DFT results

Compound	Symmetry	System	measured	Method	Remark	Theoretical electronic band gap [eV]
CaGaAsO	P6₃mc, No. 186	applied [0001]–[11̄00] shear of +2.25%	-	r²SCAN+D4	-	2.10
SnPb₄S₂Te₃	I4mm, No. 107	ε_biax = -1.6% in the (001) plane	-	r²SCAN	-	0.16
87R-SiC	-	uniaxially strained by +1.5% along [11̄00]	unstrained SiC (phase not stated): band gap = 2.3 eV (298 K, one of two polymorphs)	r²SCAN+D3(BJ)	-	2.25
Mg3Al2S6	R3	-	-	r²SCAN0	-	5.23
fcc Ir	Fm3̄m, No. 225	ε_biax = +1.5% in the (110) plane	unstrained Ir (fcc, Fm-3m): band gap = 0 eV (a metal, no gap)	MS2	-	0.00
ordered Zn₀.₅Cd₀.₅KF₃	P4/mmm, No. 123	at 3 GPa	-	B1WC	-	4.77
Br	Cmce, No. 64	-	-	DFT-LDA	-	1.03
PbLaAlS₄	P2₁/m, No. 11	fixed BaLaAlS₄ cell	-	HSE	-	3.13
TlNiAlF6	P312	-	-	SCAN+rVV10	-	3.74
NaGaGeO₄	I4̄, No. 82	-	-	GGA-PBEsol	-	3.34
Au₅Co	Cmmm, No. 65	AFM, alternating (110) planes	-	GGA-PBEsol	-	0.00
Si3Bi4	P-43m	at 2 GPa	-	HSE	-	0.31
Fe6BSi2	P-62m	+1.5% biaxial strain in the (0001) plane	-	HSE	-	0.00
WRu₆Ti₅	Cmmm, No. 65	-	-	r²SCAN+SOC	-	0.00
ordered LaP₀.₈Sb₀.₂	C2/m, No. 12	ε_biax = +1% in the (001) plane	-	vdW-DF-cx	-	0.00
RhC₆N₆H₃	P3̄1m, No. 162	fixed CoC₆N₆H₃ cell	-	GGA-PBEsol	-	5.47
VNi₂Al	P4/mmm, No. 123	-	VNi2Al (Heusler, Fm-3m): band gap = 0 eV (a metal, no gap)	HSE	-	0.00
CrRuIrGa	R3m, No. 160	uniaxially strained by -2% along [11̄00]	-	HSEsol	doubtful	0.23
Ce₃Pt₄Ge₂Si₂	Immm, No. 71	at 3 GPa	-	HSE	-	0.00
ilmenite-type ZnGeO3	R-3	+1.5% shear strain between [0001] and [1-100]	-	HSE	-	4.41
Li₂HgGeS₂Se₂	Fmm2, No. 42	ε_biax = +1% in the (001) plane	-	GW (G0W0 from HSE06)	-	2.69
TaAg₅Zn₄	P4/mmm, No. 123	-	-	BEEF-vdW	-	0.00
CrMoIr₂	P2/m, No. 10	-	-	r²SCAN	-	0.00
Co2Ni3Pt5Cu6	P1	P1 order with 47% unlike pairs	-	HSE	-	0.00